Computed values

NaGeN in P63mc, (11-20) face, t_film = 9.3 Å; PBE+D3; electron affinity 1.89 eV
BaSrZr2O6 in I-42m, (100) face, t_film = 8.7 Å; GGA-PBEsol; electron affinity 2.23 eV
hexagonal ZnS, (10-10) face, t_film = 16.4 Å; GGA-PBE; electron affinity 3.67 eV [measured: ZnS (phase not stated): electron affinity = 3.9 eV (300 K)]
Pb2Si3C5 in C2, (100) face, t_film = 7.5 Å; GGA-PBE; electron affinity 3.40 eV
gamma-SnF2, (001) face, t_film = 8.2 Å; HSE; electron affinity 1.80 eV
matlockite PbFCl, (100) face, t_film = 6.1 Å; HSE06@PBE; electron affinity 2.63 eV
3R-MoSe2, 2D form, 1-layer slab; rev-vdW-DF2; electron affinity 4.01 eV
Sn3GeS2Se6, 2D form; r²SCAN (remark: doubtful); electron affinity 5.43 eV
BN in F-43m, (110) face, t_film = 7.7 Å; revTPSS; electron affinity 4.13 eV [measured: BN (cubic, F-43m): electron affinity = -0.3 eV]
Ga3PAs2 in Imm2, (100) face, t_film = 7.9 Å; HSE06@PBE; electron affinity 3.75 eV
NaSbTe2 in R-3m, (11-20) face, t_film = 4.4 Å; GGA-PBEsol; electron affinity 3.12 eV
zinc-blende MgSe in F-43m, (110) surface, 10.5 Å film; HSE06@PBE; electron affinity 3.19 eV
wurtzite InN, (11-20) face, t_film = 3.6 Å; PBE+D3; electron affinity 4.41 eV [measured: InN (P63mc): electron affinity = 5.7 eV]
ordered Sc0.5Ga0.5N in P3m1, (11-20) face, t_film = 5.1 Å; GGA-PBE; electron affinity 2.92 eV
GaAlS3 in C2/m, (001) face, t_film = 13.5 Å; PBE+D3; electron affinity 4.89 eV
1T-SnSe2, 2D form, 1-layer slab; HSE; electron affinity 5.08 eV [measured: SnSe2 (P-3m1): electron affinity = 5.18 eV (n-type)]
ilmenite NaSbO3, (11-20) face, t_film = 5.3 Å; HSE06@PBE; electron affinity 4.03 eV
galena (PbS), (110) face, t_film = 10.6 Å; GGA-PBE; electron affinity 4.26 eV [measured: PbS (Fm-3m): electron affinity = 4.6 eV (300 K)]
B4 MgO, (10-10) face, t_film = 11.4 Å; HSE; electron affinity 2.19 eV [measured: MgO (Fm-3m): electron affinity = 1.2 eV]
Cd2ZnTe3 in P3m1, (11-20) surface, 4.6 Å film; HSE06@PBE; electron affinity 3.17 eV
TiO2 in Pnma, (010) surface, 7.5 Å film; GGA-PBEsol; electron affinity 4.42 eV [measured: TiO2 (phase not stated): electron affinity = 4.1 eV]
α-cristobalite GeO2 in P41212, (001) surface, 5.4 Å film; PBE+D3(BJ); electron affinity 5.56 eV
2H-GaP, (10-10) face, t_film = 10.1 Å; GGA-PBE; electron affinity 3.80 eV [measured: GaP (F-43m): electron affinity = 4 eV (300 K)]
rock-salt PbSe in Fm-3m, (110) surface, 13.1 Å film; DFT-LDA; electron affinity 4.14 eV [measured: PbSe (Fm-3m): electron affinity = 4.2 eV]
rock-salt AgCl in Fm-3m, (001) face, t_film = 21.8 Å; GGA-PBEsol; electron affinity 4.54 eV [measured: AgCl (Fm-3m): electron affinity = 3 eV]
NaLaTe2 in R-3m, (10-10) face, t_film = 4.0 Å; HSE06@PBE; electron affinity 3.09 eV
HfO2 in P42/nmc, (100) face, t_film = 16.2 Å; GGA-PBE; electron affinity 1.89 eV [measured: HfO2 (phase not stated): electron affinity = 2.7 eV]
BiSbTe3 in R3m, 2D form, 3-layer; PBE0@PBE (remark: doubtful); electron affinity 4.00 eV
In4Ga2Se3S3, sheet; RPBE (remark: doubtful); electron affinity 4.46 eV
In2GaN3 in P3m1, (11-20) surface, 6.8 Å film; HSE; electron affinity 4.34 eV
wurtzite HgSe in P63mc, (11-20) face, t_film = 8.7 Å; GGA-PBE; electron affinity 4.64 eV
ordered AlTe0.5Se0.5 in R3m, 2D form, 1-layer slab; DFT-LDA; electron affinity 3.84 eV